Compound	Symmetry	System	Theory	Remark	εs	expt.
Sr2GeSe4	Ama2	-	GGA-PBEsol	-	12.4	-
tetragonal CsCaCl3 (caesium calcium chloride)	P4/mbm	-	GGA-PBEsol	-	11.3	-
RbO2Cl	C2/c	-	GGA-PBEsol	-	4.4	-
orthorhombic AgBaScSe2Te	Cmc2_1	-	r2SCAN meta-GGA	-	21.6	-
monoclinic RbHS (rubidium bisulfide)	P2_1/m	-	r2SCAN meta-GGA	-	5.8	-
rhombohedral Al4As4SZn	R3m	ε_biax = +2.4% in the (0001) plane	r2SCAN meta-GGA	-	10.7	-
AgH3NBr	P21/m	-	GGA-PBEsol	-	6.5	-
rhombohedral CdMg2O4Zn	R3m	-	GGA-PBEsol	-	16.6	-
tetragonal ordered Ge0.25Si0.75C	P-4m2	under uniaxial strain of +3% in the [001] direction	r2SCAN meta-GGA	-	10.1	-
rhombohedral O6SnTiZn2	R3	-	r2SCAN+D3(BJ)	-	18.7	-
orthorhombic LaNaSSe2Sr	Cmcm	-	GGA-PBEsol	-	19.4	-
tetragonal Cu2GaLuS4	I-4	-	GGA-PBEsol	-	10.3	-
trigonal ClO6PtRb	P312	-	r2SCAN meta-GGA	-	8.3	-
tetragonal CdN2Si	I-42d	under 20 GPa	r2SCAN+D3(BJ)-ATM	-	9.5	-
triclinic OsP4Si4	P1	-	r2SCAN meta-GGA	-	16.2	-
rhombohedral ordered Ga0.5Al0.5N	R3m	ε_biax = -1% in the (10-10) plane	r2SCAN meta-GGA	-	8.7	-
YInO3	Pnma	-	GGA-PBEsol	-	37.4	YInO3 (hexagonal, P63cm): static permittivity = 10 (298 K, impedance analysis)
monoclinic ScAlO3 (scandium orthoaluminate)	P2_1/m	-	GGA-PBEsol	-	10.3	-
Sb2SO6	C2/c	-2.25% biaxial strain in the (010) plane	r2SCAN meta-GGA	-	12.5	-
orthorhombic NOP	I2_12_12_1	-	r2SCAN meta-GGA	-	6.0	-
monoclinic Ca2S2Se	C2/m	-	GGA-PBEsol	doubtful	25.3	-
tetragonal K2Se4TaTl	I-42m	at the lattice parameters of Rb2TlTaSe4	GGA-PBEsol	-	13.5	-
BaSrO4	Cmmm	-	GGA-PBEsol	-	23.3	-
rhombohedral Ga2O3 (gallium sesquioxide)	R-3	under 9 GPa	r2SCAN meta-GGA	-	13.6	Ga2O3 (β, monoclinic, C2/m) at ambient pressure: static permittivity = 10
orthorhombic O2PtRb2	Immm	-	r2SCAN meta-GGA	-	8.9	-
Cd2SiS4	I-42m	+3% uniaxial strain along [100], other dimensions held	GGA-PBEsol	-	9.3	-
cubic perovskite CsYbCl3	Pm-3m	+2.4% uniaxial strain along [110]	r2SCAN meta-GGA	doubtful	10.3	-
orthorhombic CsNa2O6RbTi2	Amm2	under uniaxial strain of +2.4% in the [100] direction	r2SCAN meta-GGA	-	11.3	-
trigonal CdMgO3Zn	P-3m1	-	r2SCAN meta-GGA	-	17.4	-
orthorhombic ordered Hg0.2Zn0.8Te	Imm2	-	GGA-PBEsol	doubtful	13.5	-
BeTe	P42/mnm	-	r2SCAN meta-GGA	-	7.9	-
rock-salt BaO	Fm-3m	at 4 GPa	DFT-LDA	-	64.3	BaO (Fm-3m) at ambient pressure: static permittivity = 34 (at 248 and 333 K, 600 MHz)